Computed values

KCs2Cl3 [P-3m1] | HSE06 | crystal density 2.886 g/cm³ | average nearest-neighbor distance 3.370 Å | lattice constant a 4.800 Å | cell length c 11.86 Å | average distance from the Cl site to its 6 nearest neighbors 3.407 Å
V2W [I4/mmm] | WC | density of states within about 0.2 eV of the Fermi energy 1.174 states/eV per atom | Fermi-surface average of vF 4.189 10⁵ m/s
ordered Hf0.5Ti0.5IrZnGa [P-4m2] | SG4 | formation enthalpy -0.53 eV/atom
NbTiZr2Ge2 [P-4m2] | PET-OMat-S (machine-learned potential) | B0 136 GPa